DFT results

r²SCAN predicts that Ba2P7Cl (P21/m, No. 11) has a density ρ of 3.38 g cm⁻³, an energy above the convex hull of competing phases of -9 meV/atom and an E_coh per atom of 3.89 eV per atom.